Simulation summary

Compound	Space group	Theory	Remark	Magnetization M [μ_B/atom]
NiSiP	P213	DFT (r2SCAN)	-	0.00
orthorhombic ZrNiB4	Cmmm	DFT (r2SCAN)	-	0.00
tetragonal MgTi2Co4Be	P4/mmm	DFT-PBE	-	0.00
triclinic CaVO2(SO3)	P-1	DFT (r2SCAN)	-	0.00
trigonal CeTh2O6	P-3m1	r²SCAN+U	-	0.00
Ba2CeTaO6	C2/m	DFT (r2SCAN)	-	0.10
KMn4AsSe3	Pm	DFT (r2SCAN)	-	0.00
tetragonal CsPdSb	P4/nmm	DFT-PBE	-	0.00
monoclinic (H3O)YF4	Cc	DFT-PBE	-	0.00
tetragonal MnAlSi	P4/nmm	DFT (r2SCAN)	-	0.71
tetragonal Li2MgI4	I-4	r²SCAN+rVV10	-	0.00
LaPSe	Pnma	DFT-PBE	-	0.00
RbLi2F3	Pnma	DFT (r2SCAN)	-	0.00
orthorhombic CaLa2ZrO6	Ibca	DFT (r2SCAN)	-	0.00
hexagonal Li2CrNbO4	P6_3/mmc	DFT (r2SCAN)	-	0.00
cubic NaBa3AgTe3	Pm-3m	DFT (r2SCAN)	-	0.00
monoclinic Na8Fe3S8	C2	DFT-PBEsol	the magnetic order is undecided	0.00
tetragonal KPb2I5	I4/mcm	r²SCAN+rVV10	-	0.00
CaZnF4	I41/a	DFT (r2SCAN)	-	0.00
rhombohedral PbBi2ZnTe5	R3m	r²SCAN+rVV10	-	0.00
trigonal MnICl	P-3m1	r²SCAN+U	the magnetic order is undecided	0.00
rhombohedral Bi2SnTe4	R-3m	r²SCAN+rVV10	-	0.00
Ra2AcNbO6	R3	r²SCANh	-	0.00
tetragonal LiGaH4	I4_1/a	DFT (r2SCAN)	-	0.00